With r2SCAN meta-GGA, we obtain for the (223) face of neodymium molybdenum chromium boride (Nd3MoCr2B12) (No. 12) a surface energy of 2.34 J/m2.
Calculations on the (6-2-45) face of palladium sulfide (Pd3S8) (No. 148) with r2SCAN meta-GGA (remark: perhaps lowered by a distortion) yield a surface energy of 0.40 J/m2.
Calculations on the (311) face of manganese tantalum telluride (MnTaTe) (No. 216) (without spin polarization) with r2SCAN+rVV10 (remark: may be polar) yield a surface energy of 2.23 J/m2.
Calculations on the (0001) surface of SmBi8 (P-3m1) with r2SCAN+rVV10 (remark: perhaps lowered by a distortion) yield a surface energy of 0.34 J/m2.
Calculations on the (230) face of potassium indium selenide (K5InSe4) (No. 31) with r2SCAN+rVV10 yield a surface energy of 0.29 J/m2.
Calculations on the (01-18) surface of Cd2TeS (R3m) with r2SCAN meta-GGA yield a surface energy of 0.28 J/m2.
Calculations on the (0001) surface of CaCu2SnGeTe4 (R3m) with r2SCAN+rVV10 yield a surface energy of 0.36 J/m2.
Calculations on the As3 Cs3 Cu1 Na1 Si1(10-10) surface (No. 174) with r2SCAN+rVV10 yield a surface energy of 0.34 J/m2.
With r2SCAN+D4, we obtain for the B1 C2 F13 O1 Se1(101) surface (No. 1) a surface energy of 0.05 J/m2.
With r2SCAN meta-GGA, we obtain for the (110) face of nickel iridium silicide (NiIrSi) (No. 62) (without spin polarization) a surface energy of 2.22 J/m2.
With r2SCAN+rVV10, we obtain for the As1 In1 Si1 Sn1(01-15) surface (No. 160) (remark: may be polar) a surface energy of 1.02 J/m2.
Calculations on the (210) face of calcium titanium oxide (Ca2TiO4) (No. 227) with r2SCAN meta-GGA yield a surface energy of 1.10 J/m2.